Computed values

The (C_Al–La_Al) defect complex in alpha-Al2O3 (R-3c) (charge state +2, C1 symmetry) was studied in RPBE at r2SCAN's lattice, where its average distance between the defect C atom and 3 neighboring O atoms equals 1.302 Å.